Computed values

Task: estimate the DFT (r2SCAN) result for tetragonal Na₄KRb₃S₄ in I4mm.
Answer: hole eff. mass (directional harmonic avg.) 1.470 m_e, highest Gamma-point phonon wavenumber of the calculated cell 236.7 cm-1 and ΔE_mix vs. P4/nmm KNaS and P4/nmm RbNaS 2.482 meV per atom

Task: estimate the DD-r2SCANH result for Be2CdZn2S5 in R3m (on the lattice of Be2CdZn2Se5).
Answer: calculated bandgap energy 3.40 eV

Task: estimate the hybrid DFT (HSE06) result for ZrTaRu2 in P4/mmm.
Answer: Debye temperature (elastic) 364.9 K

Task: estimate the PET-OMat-S+D3(BJ) (machine-learned potential) result for tetragonal Hg₂Cd₃SeTe₄ in I-4m2.
Answer: atomic volume 33.7 Å3/atom